{"formula": "Cs2KRhH6", "sg": "Fm-3m", "xc": "DFT (LDA)", "formation energy [eV per atom]": -0.46}
{"formula": "Pb2SiC", "sg": "P3m1", "xc": "vdW-DF-cx", "theoretical band gap [eV]": 0.00}
{"formula": "PdNi2InSb", "sg": "P3m1", "case": "at 5 gigapascals", "xc": "DFT-HSE06", "volume [Å³ per atom]": 15.7}
{"formula": "cadmium germanium phosphide chalcopyrite", "case": "-3% biaxial strain in (110), no Poisson relaxation", "xc": "DFT-HSE06", "remark": "without LO-TO splitting", "highest Γ-point phonon frequency [cm⁻¹]": 427}